HSE06 hybrid DFT run on Cd1 O2 Zn1 in P3m1, uniaxially strained by +0.5% along [1-100] finished: theoretical energy band gap = 1.29 eV
DD-RSH-CAM run on CBr2Se4 in Pna21 finished: theoretical energy band gap = 2.59 eV